Task: estimate the PBE+D3(BJ) result for a sheet of Janus PtSSe (2-layer-thick film).
Answer: cleavage energy 0.72 J/m2

Q: What does DFT (PBE) give for bcc Tl?
A: The lattice constant a is 3.974 Å, the density is 10.81 g/cm³, the mean distance to the nearest neighbour is 3.442 Å and the shortest distance between two atoms is 3.442 Å.
When it is measured, a = 3.882 Å (β, cI2) and the density is 11.75 g/cm³ (β, bcc, high-temperature phase, actual measurement temperature unclear).

Q: What does DFT (PBE) give for an Au-on-Ni substitution (AuNi) in RuNiAl2 (space group #225) (substituted fraction x = 1/8)?
A: The substitution energy is 1.09 eV.

Task: estimate the optB88-vdW result for InAu2Bi (space group P-6m2).
Answer: formation energy -0.10 eV/atom

Q: What does rev-vdW-DF2 give for the (100) HfSiO surface (space group #129) (6.5 Å thick) (remark: doubtful)?
A: The density of states within about 0.2 eV of the Fermi level is 0.174 states/eV per atom.

Q: What does DFT (PBEsol) give for HfZrGe2O8 (space group #82) (remark: doubtful: it includes the strain energy of another functional's geometry)?
A: The formation energy is -2.68 eV/atom.

Task: estimate the DFT (PBEsol) result for PdPb2 (space group #140).
Answer: density of states within about 0.2 eV of the Fermi level 0.489 states/eV per atom

Task: estimate the MACE-MPA-0 (machine-learned potential) result for a neutral H interstitial in Ga4Al4P5As3 (space group Cm) (32-atom cell, from the pure elements).
Answer: formation energy 1.21 eV

Q: What does DFT (PBEsol) give for the (001) rocksalt SnAs surface (14.3 Å thick)?
A: The theoretical band gap is 0.00 eV.

Q: What does MS2 give for I substituting for Se in CrSe2 (space group P63/mmc) (under +1% of biaxial strain in the (0001) plane, 25% I) (remark: doubtful: the moment doesn't fit the electron count, so bands are partly filled on this k-mesh)?
A: The net spin moment of the cell is 4.748 μB and the largest spin moment on one atom is 2.502 μB.

Task: estimate the DFT (r2SCAN) result for the (001) TiMoSi4 surface (space group #13) (5.9 Å thick).
Answer: density of states within about 0.2 eV of the Fermi level 0.511 states/eV per atom

Task: estimate the PW91 result for the (0001) alpha-Co surface (14.1 Å thick).
Answer: density of states within about 0.2 eV of the Fermi level 0.932 states/eV per atom, spin polarisation near the Fermi level -66.12 % and largest spin moment on one atom 1.674 μB